compound	symmetry	system	functional	heat of solution of Mg [eV]	heat of solution of Mg at saturation [eV]	change of volume by one atom of Mg [Å³]
ordered W0.5Mo0.5	Fd-3m	isolated Mg solute atom	DFT-r2SCAN	1.07	1.07	0.5